Computed values

Q: What does r2SCAN on r2SCAN+rVV10 geometries give for an I atom (bonded to Hf; accepting an H bond from O; one of 4 alike) of intact adsorbed HfI4 on TiN(111), with a full layer of O in the places of the next N, and H on one O in three (coverage 1.08 per nm²) (remark: an idealized termination)?
A: The ground-state q_Bader(I) is -0.52 e, the final-state Bader charge of I, including the core-hole charge is 0.06 e, the change in adsorbate Bader electron population from the ground state to the core-hole state (overestimates electron transfer) is 0.53 and the difference between the highest and lowest initial-state I 3d5/2 shifts of like atoms is 0.22 eV.

Q: What does r2SCAN on r2SCAN+rVV10 geometries give for an I atom (in I3Ti; bonded to Ti, and to Al and 2 Ru of the surface) of reacted TiI4 (split into I3Ti (on Al and Ru) and I (on Al and Ru)) on bare (110) face of RuAl (θ = 1.00 nm⁻²) (remark: other products may be lower)?
A: The ground-state q_Bader(I) is -0.48 e, the final-state Bader charge of I, including the core-hole charge is -0.09 e and the change in adsorbate Bader electron population from the ground state to the core-hole state (overestimates electron transfer) is 0.73.